Computed values

ordered Sr0.75Ca0.25Mg2 (P3m1, no. 156) / PET-MAD-S 1.6 (machine-learned potential) / formation enthalpy -0.13 eV per atom
(0001)-oriented beta-silicon nitride surface, 7.3 Å film / WC / VBM depth below vacuum 5.78 eV
(100)-oriented As1 Nb1 P1 Ta1 surface (Imm2, no. 44), 8.4 Å film / PET-OMat-S (machine-learned potential) / surface energy γ 2.34 J/m^2
Cs1 Pt3 Rb1 S4 (Fmm2, no. 42) / DFT (PBEsol) / harmonic average of the effective mass of holes over crystal directions 1.143 m₀ / polycrystalline shear modulus in the Voigt-Reuss-Hill approximation 9.31 GPa / Young's modulus (Voigt–Reuss–Hill average) 24.77 GPa / maximum zone-centre vibrational frequency of the computational cell 390.8 cm⁻¹ / enthalpy of mixing ΔH_mix from the Fmmm end members Cs2Pt3S4 and Rb2Pt3S4 1.588 meV atom⁻¹ / isotropic Poisson ratio (VRH) 0.331
SnS2 (tin disulfide), free-standing 2D crystal / PBE+D3 / VBM depth below vacuum 7.06 eV
ordered In0.25Ga0.75Se (Pm, no. 6) / PBE+D3(BJ) / effective mass of electrons 0.09 m₀
ZrSnSe4 (C2/m) / PBE+D3(BJ) / volume 25.2 Å³ per atom
Hf1 N3 Nb1 Zr1 (Imm2, no. 44) / MACE-MPA-0 (machine-learned potential) / polycrystalline shear modulus in the Voigt-Reuss-Hill approximation 98.73 GPa / Young's modulus (Voigt–Reuss–Hill average) 264.1 GPa / isotropic Poisson ratio (VRH) 0.337